First-principles data

Compound  Space group  Method  Volume [Å³ per atom]
Pt2B3  P63/mmc  DFT (PBEsol)  10.5